First-principles data

Calculations on an O_3≡Si• defect near the SiO2/Si(001) interface (model 2) (2.6 Å into the amorphous SiO2 from interface 1, total charge 0, reaction: Si-H → bare Si + H on a nearby anion) with RPBE + transition-state theory with a kT/h prefactor (remark: one path at one site in one model; the same calculation in HSE06 missed its lab check) yield a lg(kf/s⁻¹), ZPE-corrected, at 125 °C of -28.2 and a lg(kf/s⁻¹), ZPE-corrected, at 400 °C of -11.2.
Calculations on an O vacancy near the interface of SiO2 on Si0.75Ge0.25(001) strained to Si (0.9 Å into the Si0.75Ge0.25 from interface 1, total charge 0, reaction: Si-Si + H2O → Si-OH + H-Si) with r²SCAN+rVV10 + transition-state theory with a kT/h prefactor (remark: one path at one site in one model; not checked against measurements) yield a lg(kf/s⁻¹), ZPE-corrected, at 125 °C of 2.5, a lg(kf/s⁻¹), ZPE-corrected, at 400 °C of 7.0, a log10 of the reverse-reaction rate per second with zero-point vibrational energy correction, 125 °C of -7.1 and a log10 of the reverse-reaction rate per second with zero-point vibrational energy correction, 400 °C of 1.3.
Calculations on a-SiO2/a-InGaZnO4 interface with a nearby oxygen vacancy (0.1 Å into the amorphous SiO2 from interface 2, total charge +1, reaction: H in the O vacancy → the vacancy + H on a nearby anion) with r²SCAN + transition-state theory with a kT/h prefactor (remark: one path at one site in one model; not checked against measurements) yield a lg(kf/s⁻¹), ZPE-corrected, at 125 °C of -8.3, a lg(kf/s⁻¹), ZPE-corrected, at 400 °C of 0.6, a log10 of the reverse-reaction rate per second with zero-point vibrational energy correction, 125 °C of -2.5 and a log10 of the reverse-reaction rate per second with zero-point vibrational energy correction, 400 °C of 4.1.
Calculations on a Si dangling bond (backed by two C and one N) near the interface of nitrided SiO2 on 4H-SiC(11-20) (0.6 Å into the 4H-SiC from interface 1, total charge 0, reaction: Si• + HF → Si-F + H) with r²SCAN + transition-state theory with a kT/h prefactor (remark: one path at one site in one model; not checked against measurements) yield a lg(kf/s⁻¹), ZPE-corrected, at 125 °C of 6.0 and a lg(kf/s⁻¹), ZPE-corrected, at 400 °C of 9.0.
With HISS + transition-state theory with a kT/h prefactor, we obtain for a Si dangling bond (backed by three Si, a centre of the Pb family) near the interface of Si4O5N2 on a Si(001) substrate (0.9 Å into the Si from interface 1, total charge 0, reaction: Si-H + HF → Si-F + H2) (remark: one path at one site in one model; the reactants have a lower arrangement; not checked against measurements) a lg(kf/s⁻¹), ZPE-corrected, at 125 °C of -5.3 and a lg(kf/s⁻¹), ZPE-corrected, at 400 °C of 2.4.
With HISS + transition-state theory with a kT/h prefactor, we obtain for an As dangling bond (backed by one Al, one Ga and one In) near the interface of Al2O3 on As-terminated In0.5Ga0.5As(001) (1.0 Å into the In0.5Ga0.5As from interface 2, the lower As-terminated (001) face of In0.5Ga0.5As against Al2O3, total charge 0, reaction: As-H → bare As + H in a nearby bond) (remark: one path at one site in one model; the bonds that change differ from those named; an end point may not be fully relaxed; more than one step, with one saddle converged; not checked against measurements) a lg(kf/s⁻¹), ZPE-corrected, at 125 °C of -3.6 and a lg(kf/s⁻¹), ZPE-corrected, at 400 °C of 3.4.
Calculations on a Si dangling bond (backed by three Si) near the interface of HfO2/SiO2 on Si(001) (0.6 Å into the Si from interface 4, the lower (001) face of Si against SiO2, total charge 0, reaction: Si• + H2 → Si-H + H) with r²SCAN+rVV10 + transition-state theory with a kT/h prefactor (remark: one path at one site in one model; the released atom ends up bonded, not free; an end point may not be fully relaxed; more than one step, with one saddle converged; the same calculation in HSE06 missed its lab check) yield a lg(kf/s⁻¹), ZPE-corrected, at 125 °C of 2.3 and a lg(kf/s⁻¹), ZPE-corrected, at 400 °C of 6.9.
With HISS + transition-state theory with a kT/h prefactor, we obtain for a Ge3≡Ge• dangling bond near the GeO2/Ge(001) interface (0.9 Å into the Ge from interface 1, total charge 0, reaction: Ge-H + H2O → Ge-OH + H2) (remark: one path at one site in one model; not checked against measurements) a lg(kf/s⁻¹), ZPE-corrected, at 125 °C of -9.5 and a lg(kf/s⁻¹), ZPE-corrected, at 400 °C of -0.1.